Compound & Case & Functional & Remark & Phonon frequency (below which 50% of the heat is carried) [THz] & Phonon mean free path (below which 50% of the heat is carried) [nm] \\
\hline
zincblende BN & interstitial O atom (O_i), q = -2, defect density 1×10²⁰ cm⁻³, RTA at 300 K, without phonon-carrier scattering & HSE06 (partly with r²SCAN force constants) + T-matrix and Boltzmann transport & the same calculation in r2SCAN missed its lab check on dopants that give free carriers; the defect's scattering is probably a little low & 4.9 & 1000 \\